DFT results

We ran HISS+SOC on the (010) MgSbSe2I surface [C2/m, no. 12] (8.1 Å film) and found that its ionization energy is 6.4 eV.
We ran DFT-PBEsol on neutral antisite Ta on the Mn sublattice (TaMn) (6-fold site) in Mn2InTaO6 [R3, no. 146] (40-atom cell) (remark: doubtful: the moment doesn't fit the electron count, so bands are partly filled on this k-mesh) and found that its net spin moment of the cell is 4.222 μB and its largest spin moment on one atom is 4.055 μB.
When BaSeS [P2_1/m, no. 11] is calculated with rev-vdW-DF2, the volume is 30 Å³ per atom.
We ran DFT-PBEsol on a neutral Mn vacancy (site 2 of 2) in RuMn3S6 [R-3] (30-atom cell, from the pure elements) (remark: not the ground state) and found that its formation energy is 2.0 eV.